PBEsol run on tetragonal Ni₆AlBi (space group No. 123), neutral bismuth vacancy, simulation box of 32 atoms (remark: doubtful) finished: mean density of states in a window of roughly ±0.4 eV centred on E_F = 0.902 states/eV per atom, DOS spin polarization near E_F = -22.49 %
PBE run on orthorhombic RhIr₃O₈ (space group No. 65), bismuth incorporated on the iridium sublattice (site 2 of 2), 1 of 6 replaced finished: mean density of states in a window of roughly ±0.4 eV centred on E_F = 0.499 states/eV per atom
PBEsol run on TaW2Si6 (space group C2/m), neutral Si vacancy (next to 5 Si and 5 W), 27-atom cell finished: mean density of states in a window of roughly ±0.4 eV centred on E_F = 0.335 states/eV per atom
PBE run on Ca2Si3C (space group R32), P substituting for C, 1 in 4 finished: mean density of states in a window of roughly ±0.4 eV centred on E_F = 0.312 states/eV per atom
optB86b-vdW run on rhombohedral ordered CdS₀.₅Se₀.₅ (space group No. 166), bromine incorporated on the selenium sublattice, 14.3% Br-doped finished: mean density of states in a window of roughly ±0.4 eV centred on E_F = 0.076 states/eV per atom
LDA run on hexagonal ZrMoS₄ (space group No. 187), titanium incorporated on the zirconium sublattice, 1 of 4 replaced finished: mean density of states in a window of roughly ±0.4 eV centred on E_F = 0.209 states/eV per atom
PBEsol run on Nb3VO8 (space group C222) finished: mean density of states in a window of roughly ±0.4 eV centred on E_F = 0.306 states/eV per atom
optB88-vdW run on tetragonal PdGa₅ (space group No. 140) (remark: doubtful) finished: mean density of states in a window of roughly ±0.4 eV centred on E_F = 0.253 states/eV per atom
WC run on hexagonal NbMoSe₄ (space group No. 187), bismuth incorporated on the selenium sublattice (next to 3 Mo), 25% Bi-doped finished: mean density of states in a window of roughly ±0.4 eV centred on E_F = 0.693 states/eV per atom
PBEsol run on TiMoC (space group P3m1) finished: mean density of states in a window of roughly ±0.4 eV centred on E_F = 0.610 states/eV per atom
PBEsol run on rock salt SnAs, neutral arsenic on the tin site, simulation box of 32 atoms finished: mean density of states in a window of roughly ±0.4 eV centred on E_F = 0.357 states/eV per atom
vdW-DF-cx run on Ti3HfCN3 (space group R3m), under +4.5% of biaxial strain in the (0001) plane finished: mean density of states in a window of roughly ±0.4 eV centred on E_F = 0.369 states/eV per atom
SCAN run on trigonal NbMo₃S₇Se (space group No. 156), antimony incorporated on the sulfur sublattice (site 6 of 7), 1 of 21 replaced (remark: doubtful) finished: mean density of states in a window of roughly ±0.4 eV centred on E_F = 0.171 states/eV per atom
LDA run on Ti3MoSi2C6 (space group C2), neutral Si vacancy, 36-atom cell (remark: doubtful: the average over energy may be far from the value at the Fermi level itself, and can even change the other way) finished: mean density of states in a window of roughly ±0.4 eV centred on E_F = 0.301 states/eV per atom
LDA run on trigonal ZrPtS₂Se₂ (space group No. 156) finished: mean density of states in a window of roughly ±0.4 eV centred on E_F = 0.125 states/eV per atom
LDA run on trigonal TaWS₂Se₂ (space group No. 156), arsenic incorporated on the selenium sublattice (next to 3 Ta), 25% As-doped finished: mean density of states in a window of roughly ±0.4 eV centred on E_F = 0.399 states/eV per atom